* α-quartz SiO₂(0001) surface with 9.7 geminal OH groups per nm², etch step (*O)SiF3 + FNO(g) → *ONO + SiF4(g) (FNO breaking the last Si-O back bond; once the site has reacted with 1 HF), simulation cell of 1.44 nm²: rev-vdW-DF2//r²SCAN+rVV10 (remark: r2SCAN+rVV10 missed its lab check on barriers; a lower path may exist) activation energy from the adsorbed state 0.92 eV, saddle-point energy relative to the separated-reactant asymptote 0.67 eV, reverse activation energy relative to the adsorbed products 0.77 eV, overall activation energy (maximum energy rise from any state to any later state, desorption included) 0.92 eV